First-principles data

crystal  space group  case  functional  remark  result
LaSc₂Al₂ intermetallic  P4/mbm  (100) surface, 17.0 Å thick film  HISS+SOC  doubtful: it includes the strain energy of another functional's geometry  surface energy 1.41 J m⁻²
Ru2PtNiAl4  P4/mmm  Co substituting for Ni, 1 in 4  r²SCAN  -  ΔE_sub 0.43 eV
FePtCu intermetallic  Imm2  -  MACE-MPA-0 (machine-learned potential)  -  cell volume per atom 13.4 A^3/atom
hexagonal tungsten disilicide  P6₂22  substitutional La impurity at the W site, 1/9 substitution  MS-B86bl  doubtful: it includes the strain energy of another functional's geometry  ΔE_sub 3.87 eV
Sc₃Zn₂In intermetallic  P4/mmm  -  r²SCAN+SOC  -  mean density of states in a window of roughly ±0.2 eV centred on E_F 0.660 states/eV per atom
MnFe₂Pt intermetallic  I4/mmm  -  MACE-MPA-0 (machine-learned potential)  not the ground state; doubtful: it relaxed to a cell whose proportions differ from the given one's by over 8%  bulk modulus 148 GPa
plutonium(110) slab  Fddd  10.3 Å thick film  r²SCAN  -  mean density of states in a window of roughly ±0.2 eV centred on E_F 2.219 states/eV per atom
ScPdAu₄ intermetallic  C2/m  (010) surface, 12.9 Å thick film  r²SCAN  -  mean nearest-neighbour distance 2.823 Å; vertical distance between the film's topmost and bottommost nuclei 11.55 Å; separation of the closest pair of atoms 2.822 Å
Hf₅Pt₃ intermetallic  P6₃/mcm  neutral Hf self-interstitial, 32-atom simulation cell  HSE06  -  mean density of states in a window of roughly ±0.4 eV centred on E_F 0.623 states/eV per atom
thorium disulfide(111) slab  Fm3̄m  11.4 Å thick film  HSE06  -  surface energy 0.48 J m⁻²
CuFSSr(100) slab  P4/nmm  5.8 Å thick film  r²SCAN+D4  -  surface energy 0.88 J m⁻²
magnesium iridium platinum silicide (Mg₄IrPtSi₂)  P6̄m2  (112̄0) surface, 10.5 Å thick film  LDA  -  mean density of states in a window of roughly ±0.2 eV centred on E_F 0.283 states/eV per atom